MACE-MPA-0 (machine-learned potential) run on FeCoRu₂Ga₄ (space group I4mm) finished: volume = 13.3 Å³/atom